DFT results

Q: What does MACE-MPA-0 (machine-learned potential) give for the (100) surface of niobium tungsten chromium nitride (NbWCr<sub>2</sub>N<sub>2</sub>) in #129 (9.0-Å-thick slab)?
A: The surface energy γ is 2.52 J m-2.

Q: What does r2SCAN meta-GGA give for the (010) surface of In2GaAlP4 in Cm (8.0 Å film)?
A: The surface energy γ is 0.80 J m-2.

Task: estimate the DFT (PBEsol) result for the (110) surface of Mn-Fe-Co compound MnFe<sub>2</sub>Co in #99 (7.9-Å-thick slab).
Answer: surface energy γ 2.91 J m-2

Q: What does DFT (PBEsol) give for the (100) surface of epsilon-Au<sub>3</sub>In (9.4-Å-thick slab)?
A: The surface energy γ is 0.87 J m-2.

Q: What does revPBE give for the (001) surface of B1 MgO (8.5-Å-thick slab) (remark: doubtful: it includes the strain energy of another functional's geometry)?
A: The surface energy γ is 0.72 J m-2.
Measurements on it find a surface energy of 1.2 J/m² ((001) face, extrapolated to 0 K).

Task: estimate the DFT (PBE) result for the (10-10) surface of wurtzite CdTe in P63mc (16.2 Å film).
Answer: surface energy γ 0.18 J m-2

Q: What does PET-OMat-S (machine-learned potential) give for the (10-10) surface of ThNiIn in P-62m (18.8 Å film)?
A: The surface energy γ is 1.24 J m-2.

Task: estimate the DFT (PBEsol) result for the (11-20) surface of InAlNSb in #160 (7.7-Å-thick slab) (remark: doubtful: it includes the strain energy of another functional's geometry).
Answer: surface energy γ 0.32 J m-2

Q: What does DFT (PBEsol) give for the (100) surface of Ni-Cu compound NiCu in #12 (12.1-Å-thick slab)?
A: The surface energy γ is 1.99 J m-2.

Q: What does PET-OMat-S (machine-learned potential) give for the (100) surface of C38-type MnAlGe (9.6-Å-thick slab)?
A: The surface energy γ is 1.34 J m-2.

Task: estimate the revPBE result for the (110) surface of rock-salt ScN in Fm-3m (4.7 Å film) (remark: doubtful: it includes the strain energy of another functional's geometry).
Answer: surface energy γ 2.96 J m-2

Task: estimate the SCAN result for the (0001) surface of dhcp Al (4.7-Å-thick slab).
Answer: surface energy γ 0.88 J m-2
In the lab, Al (Fm-3m) shows a mean surface energy of 1.1 J/m² (300 K, approximate).